Relaxed structures from a DFT study of the reaction Si2Cl6 → SiCl3* + SiCl3* (dissociative adsorption; SiCl3 = trichlorosilyl) on bare α-Al2O3(0001)

They can include metastable forms and reference structures, such as a clean host or a free molecule. Learned potentials proposed many of the starting structures, and made any amorphous part.

A slab (Al56Cl6O84Si2), relaxed in r2SCAN+rVV10 with the first 35 atoms held:
148
Lattice="12.5758 0 0 -6.2879 10.891 0 0 0 25" pbc="T T F"
Al 0.001 0 6
Al 8.085 1.556 6
Al 3.594 3.112 6
Al -0.897 4.668 6
Al 7.187 6.224 6
Al 2.696 7.78 6
Al -1.796 9.335 6
O 11.002 0.59 6.137
O 1.299 1.069 6.137
O 3.871 1.453 6.137
O 6.511 2.146 6.137
O 9.383 2.625 6.137
O -0.621 3.009 6.137
O 2.019 3.702 6.137
O 4.892 4.181 6.137
O 7.464 4.565 6.137
O -2.472 5.258 6.137
O 0.401 5.737 6.137
O 2.972 6.121 6.137
O 5.612 6.814 6.137
O -4.091 7.293 6.137
O -1.519 7.677 6.137
O 1.121 8.369 6.137
O 3.994 8.848 6.137
O 6.565 9.233 6.137
O -3.37 9.925 6.137
O -0.498 10.404 6.137
O 2.074 10.789 6.137
Al 5.391 1.038 7.002
Al 0.899 2.594 7.002
Al 8.984 4.149 7.002
Al 4.492 5.705 7.002
Al 0.001 7.261 7.002
Al -4.491 8.817 7.002
Al 3.594 10.373 7.002
Al 2.696 0.52 7.283
Al 10.779 2.074 7.284
Al 6.288 3.629 7.284
Al 1.798 5.186 7.284
Al -2.694 6.743 7.283
Al 5.39 8.299 7.284
Al 0.9 9.855 7.284
O 4.275 0.062 8.28
O 6.789 0.561 8.276
O 9.593 0.936 8.281
O -0.213 1.621 8.279
O 2.298 2.119 8.279
O 5.103 2.492 8.28
O 7.872 3.175 8.28
O 10.386 3.674 8.283
O 0.611 4.048 8.283
O 3.379 4.728 8.284
O 5.896 5.228 8.284
O 8.696 5.602 8.283
O -1.113 6.284 8.284
O 1.404 6.784 8.284
O 4.206 7.154 8.28
O 6.972 7.841 8.282
O -3.088 8.34 8.282
O -0.287 8.709 8.279
O 2.479 9.396 8.282
O 4.995 9.895 8.28
O -4.78 10.27 8.281
Al 12.572 0.004 9.174
Al 8.079 1.554 9.173
Al 3.593 3.108 9.177
Al -0.897 4.666 9.18
Al 7.188 6.225 9.179
Al 2.701 7.78 9.176
Al -1.792 9.339 9.173
Al 5.389 1.039 9.597
Al 0.9 2.595 9.58
Al 8.983 4.146 9.574
Al 4.493 5.701 9.581
Al 0.003 7.261 9.576
Al -4.491 8.82 9.578
Al 3.592 10.375 9.598
O 8.361 0.11 10.467
O 11.185 0.483 10.464
O 1.116 0.982 10.482
O 3.872 1.668 10.465
O 6.691 2.035 10.469
O 9.202 2.538 10.483
O -0.605 3.216 10.483
O 2.189 3.588 10.484
O 4.71 4.087 10.485
O 7.482 4.77 10.486
O -2.306 5.139 10.487
O 0.215 5.648 10.484
O 2.989 6.324 10.483
O 5.782 6.697 10.484
O 8.299 7.205 10.481
O -1.501 7.879 10.484
O 1.289 8.254 10.486
O 3.806 8.745 10.468
O 6.579 9.439 10.479
O -3.199 9.811 10.476
O -0.68 10.303 10.466
Al 2.702 0.524 11.47
Al 10.777 2.061 11.478
Al 6.287 3.614 11.478
Al 1.804 5.185 11.479
Al -2.694 6.748 11.479
Al 5.382 8.307 11.475
Al 0.901 9.868 11.473
Al -1.79 9.35 11.75
Al 12.569 0.001 11.753
Al 8.082 1.545 11.751
Al 3.604 3.1 11.761
Al -0.895 4.664 11.764
Al 7.181 6.225 11.762
Al 2.699 7.793 11.757
O 6.964 0.454 12.64
O 9.602 1.125 12.614
O -0.402 1.52 12.63
O 2.479 2.001 12.631
O 5.12 2.676 12.626
O 7.687 3.076 12.614
O -2.014 3.552 12.624
O 0.626 4.254 12.627
O 3.198 4.629 12.625
O 6.067 5.109 12.625
O 8.705 5.817 12.622
O -1.298 6.192 12.622
O 1.581 6.675 12.62
O 4.213 7.37 12.632
O 6.781 7.752 12.623
O -2.909 8.237 12.62
O -0.275 8.934 12.625
O 2.299 9.318 12.618
O 5.156 9.79 12.608
O -4.769 10.48 12.619
O -2.19 10.873 12.6
Al 0.9 2.591 12.724
Al 8.986 4.153 12.664
Al 4.492 5.707 12.724
Al 0.001 7.268 12.686
Al -4.491 8.819 12.717
Al 5.392 1.029 12.931
Al 3.594 10.372 12.926
Cl 5.163 0.538 15.405
Cl 3.811 10.237 15.427
Cl 7.914 2.429 15.733
Cl 1.17 8.154 15.695
Si 6.931 0.832 16.448
Si 2.035 9.818 16.425
Cl 2.629 9.485 18.339
Cl 6.348 1.137 18.37

A slab (Al56Cl6O84Si2), relaxed in r2SCAN+rVV10 with the first 35 atoms held:
148
Lattice="12.5758 0 0 -6.2879 10.891 0 0 0 25" pbc="T T F"
Al 0.001 0 6
Al 8.085 1.556 6
Al 3.594 3.112 6
Al -0.897 4.668 6
Al 7.187 6.224 6
Al 2.696 7.78 6
Al -1.796 9.335 6
O 11.002 0.59 6.137
O 1.299 1.069 6.137
O 3.871 1.453 6.137
O 6.511 2.146 6.137
O 9.383 2.625 6.137
O -0.621 3.009 6.137
O 2.019 3.702 6.137
O 4.892 4.181 6.137
O 7.464 4.565 6.137
O -2.472 5.258 6.137
O 0.401 5.737 6.137
O 2.972 6.121 6.137
O 5.612 6.814 6.137
O -4.091 7.293 6.137
O -1.519 7.677 6.137
O 1.121 8.369 6.137
O 3.994 8.848 6.137
O 6.565 9.233 6.137
O -3.37 9.925 6.137
O -0.498 10.404 6.137
O 2.074 10.788 6.137
Al 5.39 1.038 7.002
Al 0.899 2.594 7.002
Al 8.984 4.149 7.002
Al 4.492 5.705 7.002
Al 0.001 7.261 7.002
Al -4.49 8.817 7.002
Al 3.594 10.373 7.002
Al 2.695 0.52 7.284
Al 10.781 2.074 7.283
Al 6.288 3.631 7.283
Al 1.797 5.186 7.285
Al -2.694 6.742 7.284
Al 5.39 8.299 7.284
Al 0.9 9.854 7.284
O 4.276 0.061 8.284
O 6.788 0.561 8.278
O 9.592 0.935 8.279
O -0.213 1.621 8.276
O 2.302 2.117 8.28
O 5.1 2.491 8.282
O 7.868 3.173 8.282
O 10.382 3.675 8.279
O 0.612 4.049 8.281
O 3.381 4.732 8.279
O 5.896 5.228 8.283
O 8.695 5.602 8.283
O -1.113 6.285 8.285
O 1.403 6.786 8.286
O 4.206 7.154 8.28
O 6.973 7.84 8.282
O -3.087 8.339 8.284
O -0.287 8.713 8.285
O 2.478 9.397 8.282
O 4.996 9.895 8.279
O -4.777 10.266 8.278
Al 0.002 0.005 9.168
Al 8.083 1.551 9.172
Al 3.59 3.115 9.176
Al -0.897 4.663 9.175
Al 7.187 6.224 9.178
Al 2.701 7.781 9.179
Al -1.796 9.335 9.18
Al 5.387 1.038 9.578
Al 0.901 2.594 9.598
Al 8.982 4.148 9.576
Al 4.491 5.705 9.58
Al 0.005 7.26 9.581
Al -4.492 8.818 9.579
Al 3.595 10.372 9.596
O 8.364 0.11 10.467
O 11.185 0.484 10.458
O 1.115 0.966 10.464
O 3.883 1.658 10.483
O 6.676 2.03 10.479
O 9.198 2.535 10.479
O -0.618 3.223 10.464
O 2.202 3.595 10.467
O 4.708 4.092 10.481
O 7.479 4.771 10.482
O -2.307 5.14 10.488
O 0.216 5.646 10.488
O 2.989 6.324 10.487
O 5.784 6.698 10.482
O 8.3 7.202 10.482
O -1.501 7.881 10.486
O 1.292 8.256 10.491
O 3.806 8.743 10.465
O 6.581 9.436 10.476
O -3.2 9.808 10.484
O -0.683 10.317 10.487
Al 2.682 0.527 11.475
Al 10.789 2.066 11.461
Al 6.283 3.629 11.472
Al 1.798 5.176 11.482
Al -2.693 6.741 11.48
Al 5.384 8.308 11.47
Al 0.913 9.86 11.484
Al -0.006 0.01 11.743
Al 8.093 1.547 11.748
Al 3.579 3.11 11.758
Al -0.888 4.652 11.757
Al 7.184 6.228 11.762
Al 2.703 7.79 11.764
Al -1.794 9.34 11.763
O 6.97 0.452 12.63
O 9.61 1.134 12.612
O -0.4 1.53 12.613
O 2.457 2.007 12.615
O 5.106 2.699 12.622
O 7.681 3.077 12.607
O -2.015 3.548 12.626
O 0.624 4.231 12.624
O 3.191 4.632 12.632
O 6.067 5.114 12.624
O 8.706 5.811 12.627
O -1.294 6.183 12.625
O 1.582 6.67 12.626
O 4.218 7.369 12.631
O 6.783 7.752 12.623
O -2.914 8.227 12.625
O -0.271 8.925 12.626
O 2.316 9.319 12.629
O 5.159 9.788 12.594
O -4.778 10.483 12.628
O -2.205 10.862 12.627
Al 5.388 1.038 12.708
Al 8.982 4.148 12.691
Al 4.49 5.706 12.725
Al 0.004 7.261 12.705
Al -4.492 8.822 12.718
Al 0.894 2.583 12.938
Al 3.607 10.382 12.925
Cl 0.983 2.253 15.426
Cl 4.219 10.544 15.432
Cl 8.413 2.288 15.5
Cl -1.26 4.746 15.568
Si 10.036 1.456 16.348
Si -0.727 2.983 16.371
Cl 9.64 0.965 18.281
Cl -0.15 3.226 18.304

A slab (Al56Cl6O84Si2), relaxed in r2SCAN+rVV10 with the first 35 atoms held:
148
Lattice="12.5758 0 0 -6.2879 10.891 0 0 0 25" pbc="T T F"
Al 0.001 0 6
Al 8.085 1.556 6
Al 3.594 3.112 6
Al -0.897 4.668 6
Al 7.187 6.224 6
Al 2.696 7.78 6
Al -1.796 9.335 6
O 11.002 0.59 6.137
O 1.299 1.069 6.137
O 3.871 1.453 6.137
O 6.511 2.146 6.137
O 9.383 2.625 6.137
O -0.621 3.009 6.137
O 2.019 3.702 6.137
O 4.892 4.181 6.137
O 7.464 4.565 6.137
O -2.472 5.258 6.137
O 0.401 5.737 6.137
O 2.972 6.121 6.137
O 5.612 6.814 6.137
O -4.091 7.293 6.137
O -1.519 7.677 6.137
O 1.121 8.369 6.137
O 3.994 8.848 6.137
O 6.565 9.233 6.137
O -3.37 9.925 6.137
O -0.498 10.404 6.137
O 2.074 10.789 6.137
Al 5.391 1.038 7.002
Al 0.899 2.594 7.002
Al 8.984 4.149 7.002
Al 4.492 5.705 7.002
Al 0.001 7.261 7.002
Al -4.491 8.817 7.002
Al 3.594 10.373 7.002
Al 2.696 0.517 7.282
Al 10.784 2.075 7.273
Al 6.282 3.635 7.282
Al 1.802 5.187 7.282
Al -2.698 6.746 7.287
Al 5.391 8.296 7.284
Al 0.897 9.849 7.286
O 4.28 0.059 8.29
O 6.791 0.547 8.285
O 9.586 0.93 8.273
O -0.211 1.622 8.267
O 2.31 2.121 8.282
O 5.1 2.479 8.279
O 7.874 3.17 8.283
O 10.38 3.669 8.289
O 0.622 4.059 8.267
O 3.378 4.73 8.278
O 5.892 5.22 8.271
O 8.694 5.595 8.279
O -1.115 6.298 8.284
O 1.394 6.795 8.287
O 4.2 7.153 8.269
O 6.976 7.84 8.272
O -3.085 8.337 8.291
O -0.293 8.718 8.302
O 2.466 9.406 8.297
O 4.987 9.896 8.268
O -4.769 10.268 8.268
Al 8.082 1.547 9.111
Al -6.278 10.884 9.141
Al 3.606 3.122 9.188
Al -0.886 4.691 9.155
Al 7.175 6.223 9.167
Al 2.702 7.77 9.172
Al -1.806 9.336 9.203
Al 5.354 1.023 9.587
Al 0.948 2.596 9.574
Al 8.977 4.17 9.595
Al 4.478 5.7 9.605
Al -0.001 7.28 9.599
Al -4.49 8.806 9.611
Al 3.585 10.349 9.615
O 11.152 0.497 10.424
O 6.653 2.048 10.438
O -0.573 3.265 10.391
O 5.788 6.694 10.44
O 3.795 8.725 10.444
O 6.549 9.447 10.425
O 1.1 0.967 10.451
O 3.861 1.652 10.503
O 9.206 2.467 10.483
O 2.204 3.602 10.478
O 4.697 4.069 10.463
O 7.46 4.754 10.466
O -2.294 5.141 10.477
O 0.21 5.667 10.501
O 2.959 6.332 10.468
O 8.299 7.167 10.467
O -1.513 7.881 10.527
O 1.283 8.278 10.522
O -3.191 9.815 10.479
O -0.677 10.332 10.531
O 8.397 0.128 10.558
Al 10.894 2.139 11.206
Al 5.387 8.284 11.41
Al 2.651 0.51 11.496
Al 6.247 3.666 11.467
Al 1.807 5.179 11.5
Al -2.74 6.74 11.513
Al 7.944 1.583 11.62
Al 0.932 9.845 11.562
Al -0.916 4.671 11.748
Al 7.176 6.21 11.747
Al 2.698 7.778 11.746
Al 6.25 10.864 11.711
Al 3.558 3.116 11.786
Al -1.844 9.329 11.8
O -0.499 1.52 12.495
O 10.515 3.449 12.517
O 5.136 9.773 12.54
O 2.393 2.015 12.638
O 5.106 2.68 12.619
O 7.719 3.032 12.592
O 0.59 4.21 12.611
O 3.218 4.66 12.641
O 6.04 5.11 12.599
O 8.687 5.75 12.636
O 1.567 6.672 12.636
O 4.216 7.365 12.602
O 6.767 7.742 12.562
O -4.816 10.458 12.606
O 7.001 0.478 12.655
Al 5.382 1.017 12.75
O -1.329 6.168 12.656
Al -0.021 7.25 12.717
O -3.002 8.237 12.657
O -0.293 8.924 12.667
O 2.358 9.307 12.693
O -2.227 10.861 12.664
Al 0.801 2.551 12.938
Al 8.991 4.107 12.949
Al 4.502 5.725 13.04
Al -4.576 8.818 13.051
Al 3.76 9.84 13.539
O 9.909 0.597 14.25
Si 10.372 1.656 15.307
Cl -0.193 2.262 15.346
Cl 9.273 3.464 15.296
Cl 4.817 6.22 15.333
Si 4.933 8.42 15.385
Cl 7.128 8.771 15.365
Cl 10.074 1.059 17.216
Cl 4.687 8.579 17.436

A slab (Al56Cl6O84Si2), relaxed in r2SCAN+rVV10 with the first 35 atoms held:
148
Lattice="12.5758 0 0 -6.2879 10.891 0 0 0 25" pbc="T T F"
Al 0.001 0 6
Al 8.085 1.556 6
Al 3.594 3.112 6
Al -0.897 4.668 6
Al 7.187 6.224 6
Al 2.696 7.78 6
Al -1.796 9.335 6
O 11.002 0.59 6.137
O 1.299 1.069 6.137
O 3.871 1.453 6.137
O 6.511 2.146 6.137
O 9.383 2.625 6.137
O -0.621 3.009 6.137
O 2.019 3.702 6.137
O 4.892 4.181 6.137
O 7.464 4.565 6.137
O -2.472 5.258 6.137
O 0.401 5.737 6.137
O 2.972 6.121 6.137
O 5.612 6.814 6.137
O -4.091 7.293 6.137
O -1.519 7.677 6.137
O 1.121 8.369 6.137
O 3.994 8.848 6.137
O 6.565 9.233 6.137
O -3.37 9.925 6.137
O -0.498 10.404 6.137
O 2.074 10.789 6.137
Al 5.391 1.038 7.002
Al 0.899 2.594 7.002
Al 8.984 4.149 7.002
Al 4.492 5.705 7.002
Al 0.001 7.261 7.002
Al -4.491 8.817 7.002
Al 3.594 10.373 7.002
Al 2.695 0.52 7.284
Al 10.781 2.076 7.284
Al 6.289 3.631 7.283
Al 1.797 5.185 7.284
Al -2.695 6.741 7.284
Al 5.391 8.298 7.284
Al 0.899 9.854 7.283
O 4.277 0.061 8.282
O 6.793 0.56 8.281
O 9.594 0.93 8.279
O -0.216 1.617 8.282
O 2.3 2.116 8.28
O 5.101 2.49 8.281
O 7.868 3.174 8.28
O 10.382 3.673 8.276
O 0.61 4.047 8.281
O 3.38 4.733 8.278
O 5.891 5.23 8.279
O 8.696 5.603 8.28
O -1.111 6.287 8.28
O 1.403 6.786 8.282
O 4.204 7.16 8.283
O 6.973 7.84 8.284
O -3.087 8.339 8.285
O -0.287 8.714 8.283
O 2.48 9.395 8.284
O 4.997 9.896 8.284
O -4.777 10.265 8.28
Al 0.007 0.001 9.176
Al 8.089 1.559 9.172
Al 3.589 3.115 9.173
Al -0.903 4.665 9.172
Al 7.186 6.219 9.178
Al 2.697 7.778 9.18
Al -1.795 9.336 9.179
Al 5.39 1.04 9.577
Al 0.897 2.595 9.598
Al 8.983 4.15 9.597
Al 4.494 5.706 9.579
Al 0 7.258 9.573
Al -4.49 8.812 9.581
Al 3.596 10.373 9.576
O 8.38 0.1 10.484
O 11.17 0.475 10.486
O 1.111 0.966 10.468
O 3.884 1.659 10.479
O 6.682 2.031 10.474
O 9.201 2.523 10.466
O -0.622 3.222 10.467
O 2.202 3.595 10.464
O 4.709 4.093 10.481
O 7.465 4.78 10.465
O -2.293 5.147 10.469
O 0.219 5.65 10.482
O 2.989 6.327 10.482
O 5.782 6.7 10.483
O 8.303 7.198 10.486
O -1.501 7.881 10.485
O 1.287 8.251 10.487
O 3.808 8.76 10.484
O 6.583 9.436 10.484
O -3.201 9.808 10.484
O -0.684 10.317 10.481
Al 2.687 0.528 11.475
Al 10.782 2.089 11.473
Al 6.294 3.635 11.468
Al 1.795 5.173 11.476
Al -2.696 6.726 11.479
Al 5.397 8.297 11.479
Al 0.899 9.86 11.48
Al 8.091 1.569 11.748
Al 0.004 0.014 11.758
Al 3.586 3.112 11.753
Al -0.901 4.657 11.751
Al 7.197 6.212 11.762
Al 2.699 7.776 11.764
Al -1.801 9.336 11.762
O 6.972 0.458 12.621
O 9.606 1.155 12.626
O -0.394 1.54 12.619
O 2.461 2.01 12.609
O 5.112 2.7 12.619
O 7.689 3.093 12.595
O -2.019 3.566 12.64
O 0.62 4.238 12.611
O 3.191 4.631 12.63
O 6.071 5.112 12.63
O 8.713 5.786 12.629
O -1.295 6.188 12.614
O 1.581 6.664 12.623
O 4.219 7.365 12.626
O 6.791 7.741 12.625
O -2.916 8.22 12.626
O -0.277 8.928 12.623
O 2.295 9.304 12.622
O 5.173 9.787 12.621
O -4.77 10.482 12.633
O -2.201 10.862 12.622
Al 5.39 1.039 12.715
Al 4.493 5.703 12.724
Al 0.005 7.264 12.663
Al -4.491 8.818 12.725
Al 3.593 10.38 12.689
Al 0.9 2.595 12.925
Al 8.983 4.138 12.929
Cl 1.105 2.544 15.431
Cl 8.721 3.54 15.384
Cl 11.132 0.359 15.692
Cl -1.213 5.544 15.736
Si -0.651 2.054 16.432
Si -2.118 3.903 16.453
Cl -0.047 1.739 18.346
Cl 9.853 4.177 18.372

A slab (Al56Cl6O84Si2), relaxed in r2SCAN+rVV10 with the first 35 atoms held:
148
Lattice="12.5758 0 0 -6.2879 10.891 0 0 0 25" pbc="T T F"
Al 0.001 0 6
Al 8.085 1.556 6
Al 3.594 3.112 6
Al -0.897 4.668 6
Al 7.187 6.224 6
Al 2.696 7.78 6
Al -1.796 9.335 6
O 11.002 0.59 6.137
O 1.299 1.069 6.137
O 3.871 1.453 6.137
O 6.511 2.146 6.137
O 9.383 2.625 6.137
O -0.621 3.009 6.137
O 2.019 3.702 6.137
O 4.892 4.181 6.137
O 7.464 4.565 6.137
O -2.472 5.258 6.137
O 0.401 5.737 6.137
O 2.972 6.121 6.137
O 5.612 6.814 6.137
O -4.091 7.293 6.137
O -1.519 7.677 6.137
O 1.121 8.369 6.137
O 3.994 8.848 6.137
O 6.565 9.233 6.137
O -3.37 9.925 6.137
O -0.498 10.404 6.137
O 2.074 10.789 6.137
Al 5.391 1.038 7.002
Al 0.899 2.594 7.002
Al 8.984 4.149 7.002
Al 4.492 5.705 7.002
Al 0.001 7.261 7.002
Al -4.491 8.817 7.002
Al 3.594 10.373 7.002
Al 2.695 0.52 7.283
Al 10.781 2.074 7.283
Al 6.288 3.631 7.283
Al 1.797 5.186 7.284
Al -2.694 6.742 7.284
Al 5.39 8.299 7.283
Al 0.9 9.854 7.284
O 4.276 0.061 8.284
O 6.788 0.561 8.278
O 9.593 0.935 8.279
O -0.213 1.621 8.275
O 2.302 2.117 8.28
O 5.1 2.49 8.282
O 7.868 3.173 8.282
O 10.382 3.675 8.279
O 0.612 4.049 8.281
O 3.381 4.732 8.279
O 5.896 5.228 8.283
O 8.695 5.602 8.283
O -1.113 6.285 8.285
O 1.403 6.786 8.286
O 4.206 7.155 8.28
O 6.973 7.84 8.281
O -3.087 8.339 8.284
O -0.287 8.713 8.285
O 2.478 9.397 8.282
O 4.996 9.895 8.279
O -4.777 10.266 8.278
Al 0.002 0.004 9.168
Al 8.083 1.551 9.171
Al 3.59 3.115 9.176
Al -0.897 4.663 9.175
Al 7.187 6.224 9.178
Al 2.701 7.781 9.179
Al -1.796 9.335 9.18
Al 5.387 1.038 9.578
Al 0.901 2.594 9.598
Al 8.983 4.148 9.576
Al 4.491 5.705 9.58
Al 0.005 7.26 9.58
Al -4.492 8.818 9.578
Al 3.595 10.372 9.596
O 8.365 0.11 10.467
O 11.185 0.484 10.459
O 1.115 0.966 10.464
O 3.883 1.658 10.482
O 6.676 2.03 10.478
O 9.198 2.535 10.478
O -0.618 3.223 10.464
O 2.202 3.595 10.467
O 4.708 4.092 10.481
O 7.479 4.771 10.482
O -2.306 5.14 10.487
O 0.216 5.646 10.487
O 2.989 6.324 10.486
O 5.784 6.698 10.481
O 8.301 7.202 10.482
O -1.501 7.881 10.486
O 1.292 8.256 10.49
O 3.807 8.744 10.465
O 6.581 9.436 10.476
O -3.201 9.808 10.484
O -0.683 10.317 10.487
Al 2.682 0.527 11.475
Al 10.789 2.066 11.461
Al 6.282 3.629 11.472
Al 1.798 5.176 11.481
Al -2.693 6.741 11.479
Al 5.384 8.308 11.47
Al 0.913 9.86 11.483
Al -0.006 0.01 11.743
Al 8.093 1.548 11.748
Al 3.579 3.11 11.758
Al -0.889 4.652 11.756
Al 7.184 6.227 11.761
Al 2.703 7.79 11.763
Al -1.794 9.34 11.763
O 6.971 0.452 12.63
O 9.61 1.134 12.612
O -0.4 1.531 12.613
O 2.457 2.007 12.615
O 5.106 2.699 12.622
O 7.681 3.077 12.606
O -2.015 3.548 12.626
O 0.624 4.231 12.624
O 3.191 4.632 12.632
O 6.067 5.114 12.624
O 8.706 5.811 12.627
O -1.294 6.183 12.625
O 1.583 6.67 12.625
O 4.219 7.369 12.631
O 6.783 7.752 12.622
O -2.914 8.227 12.625
O -0.271 8.925 12.625
O 2.316 9.319 12.629
O 5.16 9.789 12.595
O -4.778 10.483 12.628
O -2.205 10.862 12.626
Al 5.388 1.038 12.707
Al 8.983 4.148 12.694
Al 4.49 5.705 12.725
Al 0.004 7.261 12.705
Al -4.492 8.822 12.718
Al 0.894 2.584 12.938
Al 3.606 10.383 12.923
Cl 0.981 2.26 15.426
Cl 4.214 10.556 15.437
Cl 8.412 2.303 15.498
Cl -1.259 4.757 15.568
Si 10.033 1.469 16.349
Si -0.728 2.993 16.372
Cl 9.633 0.983 18.282
Cl -0.149 3.235 18.304

A slab (Al56Cl6O84Si2), relaxed in r2SCAN+rVV10 with the first 35 atoms held:
148
Lattice="12.5758 0 0 -6.2879 10.891 0 0 0 25" pbc="T T F"
Al 0.001 0 6
Al 8.085 1.556 6
Al 3.594 3.112 6
Al -0.897 4.668 6
Al 7.187 6.224 6
Al 2.696 7.78 6
Al -1.796 9.335 6
O 11.002 0.59 6.137
O 1.299 1.069 6.137
O 3.871 1.453 6.137
O 6.511 2.146 6.137
O 9.383 2.625 6.137
O -0.621 3.009 6.137
O 2.019 3.702 6.137
O 4.892 4.181 6.137
O 7.464 4.565 6.137
O -2.472 5.258 6.137
O 0.401 5.737 6.137
O 2.972 6.121 6.137
O 5.612 6.814 6.137
O -4.091 7.293 6.137
O -1.519 7.677 6.137
O 1.121 8.369 6.137
O 3.994 8.848 6.137
O 6.565 9.233 6.137
O -3.37 9.925 6.137
O -0.498 10.404 6.137
O 2.074 10.788 6.137
Al 5.39 1.038 7.002
Al 0.899 2.594 7.002
Al 8.984 4.149 7.002
Al 4.492 5.705 7.002
Al 0.001 7.261 7.002
Al -4.49 8.817 7.002
Al 3.594 10.373 7.002
Al 2.695 0.52 7.284
Al 10.781 2.074 7.283
Al 6.288 3.631 7.283
Al 1.797 5.186 7.285
Al -2.694 6.742 7.284
Al 5.39 8.299 7.284
Al 0.9 9.854 7.284
O 4.276 0.061 8.284
O 6.788 0.561 8.278
O 9.592 0.935 8.279
O -0.213 1.621 8.276
O 2.302 2.117 8.28
O 5.1 2.491 8.282
O 7.868 3.173 8.282
O 10.382 3.675 8.279
O 0.612 4.049 8.281
O 3.381 4.732 8.279
O 5.896 5.228 8.283
O 8.695 5.602 8.283
O -1.113 6.285 8.285
O 1.403 6.786 8.286
O 4.206 7.154 8.28
O 6.973 7.84 8.282
O -3.087 8.339 8.284
O -0.287 8.713 8.285
O 2.478 9.397 8.282
O 4.996 9.895 8.279
O -4.777 10.266 8.278
Al 0.002 0.005 9.169
Al 8.083 1.551 9.172
Al 3.59 3.115 9.176
Al -0.897 4.663 9.176
Al 7.187 6.224 9.178
Al 2.702 7.781 9.179
Al -1.796 9.335 9.18
Al 5.387 1.038 9.578
Al 0.901 2.594 9.598
Al 8.982 4.148 9.576
Al 4.491 5.705 9.58
Al 0.005 7.26 9.581
Al -4.492 8.818 9.579
Al 3.595 10.372 9.596
O 8.364 0.11 10.467
O 11.185 0.484 10.459
O 1.115 0.966 10.464
O 3.883 1.658 10.483
O 6.676 2.03 10.479
O 9.198 2.535 10.479
O -0.618 3.223 10.464
O 2.202 3.595 10.467
O 4.708 4.092 10.481
O 7.479 4.771 10.482
O -2.307 5.14 10.488
O 0.216 5.646 10.488
O 2.989 6.324 10.487
O 5.784 6.698 10.482
O 8.3 7.202 10.482
O -1.501 7.881 10.486
O 1.292 8.256 10.491
O 3.806 8.743 10.465
O 6.581 9.436 10.476
O -3.201 9.808 10.484
O -0.684 10.317 10.487
Al 2.682 0.527 11.476
Al 10.789 2.066 11.461
Al 6.282 3.629 11.472
Al 1.798 5.176 11.482
Al -2.693 6.741 11.48
Al 5.384 8.308 11.47
Al 0.913 9.86 11.484
Al -0.006 0.01 11.743
Al 8.093 1.548 11.748
Al 3.579 3.111 11.758
Al -0.889 4.652 11.757
Al 7.184 6.228 11.762
Al 2.703 7.79 11.764
Al -1.794 9.34 11.763
O 6.97 0.452 12.63
O 9.61 1.134 12.612
O -0.4 1.531 12.613
O 2.457 2.007 12.615
O 5.106 2.699 12.622
O 7.681 3.077 12.606
O -2.015 3.548 12.626
O 0.624 4.231 12.624
O 3.191 4.632 12.632
O 6.067 5.114 12.624
O 8.706 5.811 12.627
O -1.294 6.183 12.625
O 1.582 6.67 12.626
O 4.218 7.369 12.631
O 6.783 7.752 12.623
O -2.914 8.227 12.625
O -0.271 8.925 12.626
O 2.316 9.32 12.629
O 5.159 9.789 12.594
O -4.778 10.483 12.628
O -2.205 10.862 12.627
Al 5.388 1.038 12.708
Al 8.983 4.148 12.691
Al 4.49 5.706 12.725
Al 0.004 7.262 12.704
Al -4.492 8.822 12.718
Al 0.894 2.583 12.938
Al 3.606 10.383 12.924
Cl 0.98 2.256 15.427
Cl 4.216 10.547 15.434
Cl 8.411 2.291 15.499
Cl -1.263 4.749 15.567
Si 10.033 1.459 16.348
Si -0.73 2.986 16.371
Cl 9.634 0.971 18.281
Cl -0.153 3.229 18.304
